Calculated properties

the gas-phase dissociative electron attachment e⁻ + SnMe(NH2) → SnMe + NH2⁻ by B2GP-PLYP-D3(BJ)//ωB97X-D3(BJ) (remark: not checked against measurements) → Eth (thermochemical, 0 K) 2.59 eV
EI fragmentation SbH2(NH2) + e⁻ → [NH2]⁺ + SbH2 + 2e⁻ (gas phase) by B2GP-PLYP-D3(BJ)//ωB97X-D3(BJ) (remark: not checked against measurements) → Eth (thermochemical, 0 K) 13.59 eV
gas-phase ion-pair formation e⁻ + ZnEt(iPr) → Zn(iPr)⁺ + C2H5⁻ + e⁻ by PBE0-D3(BJ)//ωB97X-D3(BJ) (remark: not checked against measurements) → Eth (thermochemical, 0 K) 9.72 eV
EI fragmentation Sc(SiH3)3 + e⁻ → [SiH3]⁺ + Sc(SiH3)2 + 2e⁻ (gas phase) by r2SCAN-D4//ωB97X-D3(BJ) (remark: not checked against measurements; an electronic state is unsure) → Eth (thermochemical, 0 K) 10.52 eV
gas-phase RhCl⁺ production via e⁻ + RhCl(NH2) → RhCl⁺ + NH2 + 2e⁻ by PBE0-D3(BJ)//ωB97X-D3(BJ) (remark: not checked against measurements; a ground state's spin is unsure) → Eth (thermochemical, 0 K) 11.34 eV
the gas-phase dissociative ionization e⁻ + WOF → WO + F⁺ + 2 e⁻ by r2SCAN-D4//ωB97X-D3(BJ) (remark: not checked against measurements; a ground state's spin is unsure) → Eth (thermochemical, 0 K) 23.85 eV
ion-pair production in the gas phase (e + SeOBr2 → SeOBr⁺ + Br⁻ + e) by ωB97M-V//ωB97X-D3(BJ) (remark: not checked against measurements) → Eth (thermochemical, 0 K) 7.71 eV
gas-phase dissociative ionization e⁻ + n-C3F7OCH3 → CH3OCFCF2CF3 + F⁺ + 2 e⁻, parent molecule: heptafluoropropyl methyl ether by ωB97M-V//ωB97X-D3(BJ) → Eth (thermochemical, 0 K) 22.61 eV
gas-phase negative ion formation via e⁻ + RuOI2 → RuI2⁻ + O by CCSD(T)//ωB97X-D3(BJ) (remark: not checked against measurements; some of this molecule's thresholds have a large triples correction; a ground state's spin is unsure) → Eth (thermochemical, 0 K) 1.67 eV
gas-phase DI process e⁻ + RuH2(CO)4 → RuH2(CO)3⁺ + CO + 2e⁻ accompanied by isomerization of the fragment ion by r2SCAN-D4//ωB97X-D3(BJ) (remark: not checked against measurements) → Eth (thermochemical, 0 K) 9.78 eV
electron-impact cracking of AlH2(OH) gas to AlH(OH)⁺ + H + 2e⁻ by r2SCAN-D4//ωB97X-D3(BJ) (remark: not checked against measurements) → Eth (thermochemical, 0 K) 10.64 eV
gas-phase dissociative ionization e⁻ + Ir(EtCp)2 → Ir(EtCp) + EtCp⁺ + 2 e⁻ by PBE0-D3(BJ)//ωB97X-D3(BJ) (remark: not checked against measurements; a ground state's spin is unsure) → Eth (thermochemical, 0 K) 12.40 eV
gas-phase dissociative ionization e⁻ + Rh(OMe)3 → Rh(OMe)2⁺ (rearranged) + OCH3 + 2 e⁻ by CCSD(T)//ωB97X-D3(BJ) (remark: not checked against measurements) → Eth (thermochemical, 0 K) 9.32 eV
gas-phase dissociative ionization e⁻ + SiH2(NEtMe) → SiH(NEtMe) + H⁺ + 2 e⁻ by r2SCAN-D4//ωB97X-D3(BJ) (remark: not checked against measurements) → Eth (thermochemical, 0 K) 15.96 eV
gas-phase ion-pair formation e⁻ + Ni(MeCp)F → NiF⁻ + MeCp⁺ + e⁻ by B2GP-PLYP-D3(BJ)//ωB97X-D3(BJ) (remark: not checked against measurements; a ground state's spin is unsure) → Eth (thermochemical, 0 K) 10.03 eV
dissociative electron ionisation of isolated Pt(PF3) (products: Pt, PF3⁺, 2 e⁻) by B2GP-PLYP-D3(BJ)//ωB97X-D3(BJ) (remark: not checked against measurements; includes a large, rough spin-orbit shift; a ground state's spin is unsure) → Eth (thermochemical, 0 K) 14.34 eV
dissociation of gas-phase CoCl2(OH2) on electron capture into neutral Cl and a loose fragment complex of overall formula CoCl(OH2)⁻ by CCSD(T)//ωB97X-D3(BJ) (remark: not checked against measurements; a ground state's spin is unsure) → Eth (thermochemical, 0 K) 3.16 eV
electron-impact cracking of SnFI3 gas to SnFI2⁺ + I + 2e⁻ by CCSD(T)//ωB97X-D3(BJ) (remark: not checked against measurements) → Eth (thermochemical, 0 K) 10.45 eV
fragmentation of gaseous HfF2(NH2) into HfF2 and NH2⁻ upon electron capture by ωB97M-V//ωB97X-D3(BJ) (remark: not checked against measurements; the spin-orbit correction may lower a closed shell slightly too much) → Eth (thermochemical, 0 K) 3.64 eV
the gas-phase ion-pair formation e⁻ + GeF3I → GeF3⁻ + I⁺ + e⁻ by r2SCAN-D4//ωB97X-D3(BJ) (remark: not checked against measurements) → Eth (thermochemical, 0 K) 9.46 eV
gas-phase ion-pair formation e⁻ + Si(tBu)F3 → Si(tBu)F2⁺ + F⁻ + e⁻ by r2SCAN-D4//ωB97X-D3(BJ) (remark: not checked against measurements) → Eth (thermochemical, 0 K) 10.95 eV
ion-pair production in the gas phase (e + Rh(CO)2(NO) → CO⁺ + Rh(CO)(NO)⁻ + e) by CCSD(T)//ωB97X-D3(BJ) (remark: not checked against measurements; some of this molecule's thresholds have a large triples correction) → Eth (thermochemical, 0 K) 14.10 eV
the gas-phase dissociative ionization e⁻ + AlMe2(GeH3) → AlMe2 + GeH3⁺ + 2 e⁻ by CCSD(T)//ωB97X-D3(BJ) (remark: not checked against measurements) → Eth (thermochemical, 0 K) 11.00 eV
ion-pair production in the gas phase (e + InH3(OH2) → InH2(OH2)⁺ + H⁻ + e) by CCSD(T)//ωB97X-D3(BJ) (remark: not checked against measurements) → Eth (thermochemical, 0 K) 8.18 eV
the gas-phase dissociative electron attachment e⁻ + PHBr → PBr⁻ + H by ωB97M-V//ωB97X-D3(BJ) (remark: not checked against measurements) → Eth (thermochemical, 0 K) 1.78 eV
the gas-phase dissociative ionization e⁻ + Sb(NH2)2 → Sb(NH2) + NH2⁺ + 2 e⁻ by CCSD(T)//ωB97X-D3(BJ) (remark: not checked against measurements; a ground state's spin is unsure) → Eth (thermochemical, 0 K) 13.71 eV
dissociative attachment process e + FeH(CO)3 → H⁻ + Fe(CO)3 in the gas phase by ωB97M-V//ωB97X-D3(BJ) (remark: not checked against measurements) → Eth (thermochemical, 0 K) 1.90 eV
gas-phase dissociative ionization e⁻ + AlMe(nBu) → Al(nBu) + CH3⁺ + 2 e⁻ by CCSD(T)//ωB97X-D3(BJ) (remark: not checked against measurements) → Eth (thermochemical, 0 K) 11.68 eV
gas-phase dissociative electron attachment e⁻ + Se(OMe)2 → Se(OMe) + OCH3⁻ by B2GP-PLYP-D3(BJ)//ωB97X-D3(BJ) (remark: not checked against measurements) → Eth (thermochemical, 0 K) 0.90 eV
dissociative attachment process e + WO2Br2 → Br⁻ + WO2Br in the gas phase by B2GP-PLYP-D3(BJ)//ωB97X-D3(BJ) (remark: not checked against measurements) → Eth (thermochemical, 0 K) 0.92 eV
electron-impact cracking of MoI3 gas to MoI2⁺ + I + 2e⁻ by CCSD(T)//ωB97X-D3(BJ) (remark: not checked against measurements; includes a large, rough spin-orbit shift) → Eth (thermochemical, 0 K) 10.62 eV
gas-phase ion-pair formation e⁻ + RuCp(allyl)(CO) → Ru(allyl)(CO)⁺ + Cp⁻ + e⁻ by PBE0-D3(BJ)//ωB97X-D3(BJ) (remark: not checked against measurements) → Eth (thermochemical, 0 K) 9.48 eV